Calculated properties

Ca2CdAsBi(1 0 0) surface (Cmc2_1, orthorhombic), 6.7 Å thick film by HSE06 → mean distance to the nearest neighbour 2.826 Å, distance between the film's outermost nuclei 5.030 Å, shortest distance between two atoms 2.622 Å
Sc5PdNi4(1 1 0) surface (P4/mmm, tetragonal), 4.5 Å thick film by r2SCAN → mean distance to the nearest neighbour 2.494 Å, distance between the film's outermost nuclei 2.392 Å, shortest distance between two atoms 2.461 Å